Computed values

| Crystal | Space group | Case | Method | ΔEf [eV atom⁻¹] | measured |
|---|---|---|---|---|---|
| orthorhombic intermetallic Ta3V2OsIr2 | Pmm2, orthorhombic | - | r²SCAN | -0.5 | - |
| hexagonal intermetallic TbAuIn | P6_3/mmc, hexagonal | no spin | r²SCAN | -0.8 | - |
| orthorhombic intermetallic Mg2PtCuIn2 | F222, orthorhombic | - | GGA-PBE | -0.3 | - |
| SrNiF4 | Cmc21 | - | r2SCAN+U | -3.3 | - |
| rock salt vanadium(III) nitride | Fm-3m, cubic | no spin | r²SCAN | -1.2 | VN (Fm-3m): formation enthalpy -217.1 kJ/mol (298.15 K) |
| monoclinic Cl4 I2 Mn1 Tc1 | C2, monoclinic | - | r2SCAN+U | -1.0 | - |
| trigonal calcium magnesium zinc arsenide CaMgZnAs2 | P3m1, trigonal | - | r²SCAN | -1.0 | - |
| MnHfF6 | Cmcm | - | r2SCAN+U | -3.6 | - |
| triclinic Br1 Cl4 Ge1 | P1, triclinic | - | r2SCAN+D4 | -0.9 | - |
| triclinic Cr2 H6 Mn1 O12 V3 | P1, triclinic | - | r2SCAN+U+rVV10 | -1.9 | - |
| MnGeTe2 | R-3m | - | GGA-PBE | -0.1 | - |
| MgBeSc2O5 | P2/m | - | GGA-PBE | -3.1 | - |